Simulation summary

compound	space group	case	method	remark	result
substitutional copper on an tungsten site in a-W$_4$N	-	site average	DFT (r2SCAN)	a learned potential made the glass	q$_{Bader}$(Cu) -0.28 e; Bader atomic volume of Cu 12.6 Å^3; μ(Cu) 0.0 μB; shortest Cu–X distance (X = any atom) 2.35 Å
an O vacancy near the interface of Al2O3 on 4H-SiC(0001)	-	5.3 Å into the amorphous Al2O3 from interface 2, the C face, (000-1), of 4H-SiC against Al2O3, at a site bonded to 3 Al	hybrid DFT (HSE06)	one site in one model; a metastable level; a lower structure may be missing; this method missed its lab check	thermodynamic transition level ε(+2/+1) relative to the 4H-SiC valence band maximum 2.67 eV; +2/+1 charge-transition level with respect to the 4H-SiC CBM, positive below it 0.46 eV; defect level (+2/+1) above E$_V$ of a-Al$_2$O$_3$ 4.64 eV; energy from the +2/+1 transition level up to the amorphous Al$_2$O$_3$ CBM 0.80 eV
CH$_2$CHCH$_2$ on the Si-terminated (111) surface of NiSi$_2$	-	-	RPBE//rev-vdW-DF2	the same calculation in rev-vdW-DF2 missed its lab check	E$_f$ (vs. CH$_4$(g), H$_2$(g)) 3.16 eV
amorphous HfO$_2$ with 6.7 OH/nm²	-	bis(cyclopentadienyl)dimethylhafnium adsorbed on a full inhibitor layer of (dimethylamino)trimethylsilane (bound by SiMe3(NMe2) + H* → SiC3H9* + C2H7N; 2.5 per nm²), 1.19 nm² surface unit cell	transition-state theory on ωB97M-V//r2SCAN+rVV10	not checked against measurements; one patch of a glass that a learned potential made; with estimated vibrations	Arrhenius activation energy of molecular desorption at 250 °C 0.78 eV; log10(k$_{des}$/s⁻¹) for molecular desorption at 150 °C 8.5; log10(k$_{des}$/s⁻¹) for molecular desorption at 250 °C 10.3; log10(k$_{des}$/s⁻¹) for molecular desorption at 350 °C 11.5
clean Ru(0001) surface	-	C atom (bonded to 2 F and C, and to Ru of the surface; C-F 1.35 to 1.36 Å, C-C 1.44 Å, C-surface Ru 2.07 Å) of intact adsorbed hexafluorobutadiene, at a coverage of 0.99/nm²	r2SCAN ΔSCF on r2SCAN+rVV10 geometries	not checked against measurements	work-function-corrected C 1s BE shift (adsorbate-free surface Φ added) relative to C bonded to 2 F and C in gas-phase C$_4$F$_6$ -3.23 eV; initial-state term of ΔE$_B$(C 1s) relative to C bonded to 2 F and C in gaseous C$_4$F$_6$ (adsorbate-free work function φ added to the surface E$_B$) -0.24 eV; screening contribution to the C 1s binding energy shift with respect to C bound to 2 F and C in gaseous C$_4$F$_6$ (adsorbate-free surface work function added) -2.99 eV
amorphous In-Ga oxide (In:Ga = 1:2)	-	O atom (of those within 4 Å) whose 1s level changes most at an O vacancy holding one H (charge -1; with two electrons trapped on metals)	r2SCAN ΔSCF	not checked against measurements; a learned potential made the glass; without the cell's charged background, about 0.2 eV higher per unit of positive charge; some sites may ionize in a larger cell; most sites are probably less stable than at charge +1	ΔE$_B$(O 1s) relative to the O average in the defect-free film (mean of 5 sites) -0.40 eV; O 1s chemical shift with respect to the average O 1s binding energy in the defect-free film, lowest of 5 sites -1.14 eV; maximum ΔE$_B$(O 1s) over 5 sites, referenced to the mean for O in the defect-free film 0.05 eV
clean InAs (110)	-	reaction Te (adatom) + As (top layer) → Te (top layer) + As (adatom) (an adatom's exchange into the top layer), surface cell area 1.57 nm²	r2SCAN+rVV10	not checked against measurements	reaction energy, E(products) − E(reactants) 0.38 eV; reaction energy to the product, at the best site found 0.26 eV
zinc-blende indium monoarsenide	F-43m, no. 216	substitutional Re on the In site (ReIn), chemical potentials referenced to the elemental phases	rev-vdW-DF2 with HSE06 band edges	not checked against measurements	defect formation energy at mid-gap 2.67 eV; lowest-formation-energy charge state at midgap 1 e
Ta$_2$O$_5$ with an amorphous structure	-	one H2O molecule, passing through a ring of 6 Ta and 6 O at one periodic cell's bottleneck, centred 2.34 Å from the nearest atom of the undisturbed structure, closest contact 1.69 Å between H of the gas and O of the glass	transition-state theory on r2SCAN+rVV10	not checked against measurements; a learned potential made the glass; may hold only below about 10^-4 Pa; for the intact gas, which may also react with the glass; uncertain by an order of magnitude or more; a real film may be far more permeable	log10 P at 25 °C for that cell (dilute-gas permeability P in mol/(m·s·Pa)) -15.1
In3AlAs4	P-43m	P on In's site, an ordered alloy	r2SCAN+rVV10 with HSE06 band edges	spin-orbit coupling matters here, and is left out	double donor level (+2/+1) above E$_v$ 0.58 eV; double donor level (+2/+1) below E$_c$ 0.46 eV; donor level (+1/0) above E$_v$ 0.87 eV; donor level (+1/0) below E$_c$ 0.17 eV
the reactant complex of the gas-phase reaction WCl5 + SiH(NH2)3 → WHCl4 + SiCl(NH2)3	-	doublet; second reactant: a molecular model of a hydride on nitride; surface modeled: silicon nitride	PBE0-D3(BJ)//ωB97X-D3(BJ)	not checked against measurements; strong spin-orbit coupling is left out	enthalpy change from the free reactants at 298 K -118.3 kJ/mol
orthorhombic Al$_3$Ni	Pnma, no. 62	Al-rich by 0.2 at.%	PBEsol + dilute-defect thermodynamics	the same calculation in r2SCAN missed its lab check on diffusion in compounds; a lower path may exist	apparent activation energy for a-axis diffusion by the Ni vacancy mechanism at 300 °C, vacancy formation plus migration 2.62 eV; Q$_{eff}$ ∥ a (300 °C, Al antisite-vacancy pair, formation + migration) 2.95 eV; Q$_{eff}$ ∥ a (300 °C, Ni antisite-vacancy pair, formation + migration) 5.21 eV